Calculated properties

crystal & symmetry & theory & result \\
\hline
TiNb3Al4 & Pmn21 & r²SCAN & states at the Fermi level 0.62 per eV per atom \\
SnMgSe$_{2}$ & R$\bar{3}$m, no. 166 & r²SCAN & hole mass (in the ab plane) 0.54 m_e; hole mass (along c) 0.16 m_e \\
Ni$_{2}$La$_{5}$Si & I4/mcm, no. 140 & r²SCAN & mean Bader basin volume (La) 26.0 Å³; mean Bader basin volume (Ni) 23.6 Å³; mean Bader basin volume (Si) 33.9 Å³ \\
Al$_{4}$GaCu & I4$_{1}$/amd, no. 141 & r²SCAN & unscreened plasma energy of free electrons 5.84 eV; least unscreened plasma energy over polarisations 5.58 eV; lowest plasmon 15.23 eV; sunlight absorbed by an opaque piece 38 %; daylight through a 10 nm film 8 %; width of hyperbolic range 0.00 eV \\
MgScY$_{2}$C & P4/mmm, no. 123 & r²SCAN & mean Bader basin volume (Y) 19.8 Å³; mean Bader basin volume (Sc) 15.3 Å³; mean Bader basin volume (Mg) 39.0 Å³; mean Bader basin volume (C) 21.4 Å³ \\
Sm2(SeO3)3 & P-1 & r²SCAN & bulk modulus 42 GPa \\
Ga$_{5}$RuNi$_{4}$ & P4/mmm, no. 123 & r²SCAN & shear modulus 66.9 GPa; Young's modulus 179 GPa; Poisson ratio 0.34; density 9.26 g/cm³; hydrostatic bulk modulus 184 GPa; universal anisotropy index 1.2 \\
Mg$_{5}$LaCa$_{2}$ & I4/mmm, no. 139 & r²SCAN & bulk modulus 31 GPa \\
AgYSrSeS$_{2}$ & Cmcm, no. 63 & r²SCAN & mean Bader basin volume (Ag) 19.4 Å³; mean Bader basin volume (Sr) 19.6 Å³; mean Bader basin volume (Y) 14.8 Å³; mean Bader basin volume (Se) 30.6 Å³; mean Bader basin volume (S) 31.0 Å³ \\
Tl3SnV2F9 & P-3m1 & r2SCAN+U & field gradient Vzz (Sn) -2.46 ×10²¹ V/m²; field gradient's asymmetry (Sn) 0.00; field gradient Vzz (V) 0.20 ×10²¹ V/m²; field gradient's asymmetry (V) 0.00; quadrupole coupling size (V) 0.253 MHz; highest NQR line (V) 0.054 MHz \\
Rb2CuF5 & P4/mmm & r²SCAN & volume 18 Å³ per atom \\
BiMnO(AsO4) & P-1 & r2SCAN+U & sizes of spin moments (with spin-orbit coupling, Mn) 4.21 μB \\